Simulation summary

Compound  Symmetry  Theory  Result
Cs2ZnSnTe4  I-42m, #121  r²SCAN+rVV10  crystallographic density D_x 5.31 g/cm³; energy relative to competing phases -6 meV per atom; cohesive energy 2.89 eV/atom
SbTeI  Pnma  r²SCAN+D4  shear modulus of elasticity 8 GPa; Young's modulus 21 GPa
CuCdAlTe3  Cm, #8  strained cells' levels (r²SCAN, without spin-orbit coupling)  hole deformation potential 2.0 eV
2H-CuGaO2  -  DD-r²SCANH with spin-orbit coupling  lowest direct band-to-band transition energy minus band gap in DD-r2SCANH 1.29 eV
SrLaC4  I41/amd  r2SCAN meta-GGA  optical transmission window width above the lowest-energy plasmon 0.65 eV; spectral width of the hyperbolic region 0.18 eV; CIE 1976 a,b chroma 40; CIE L* 42; redness (a*) 37; CIELAB b* 15
Rb2Se5  P212121, #19  HSE06 hybrid DFT  calculated smallest direct band-gap energy E_g,dir 1.69 eV
Ga2Te5  P21/c, #14  r²SCAN+rVV10  compression modulus 24 GPa
(112)-oriented HfTa6TeO20 surface  P-4m2, #115  r2SCAN meta-GGA  surface energy γ 1.4 J/m²
Rb8AuIn11  P63/m, #176  r2SCAN meta-GGA  net magnetic moment μ 0.0 Bohr magnetons per atom
MgCrIrS4  Imma, #74  r2SCAN meta-GGA  shear modulus of elasticity 37 GPa; Young's modulus 100 GPa
SrNiAl3  I4mm  r2SCAN meta-GGA  crystallographic density D_x 3.83 g/cm³; energy relative to competing phases 126 meV per atom; cohesive energy 3.78 eV/atom; DOS at E_F 0.49 per eV per atom
(10-12)-oriented V2Be3Zn surface  P63/mmc, #194  DFT (PBEsol)  surface energy γ 2.9 J/m²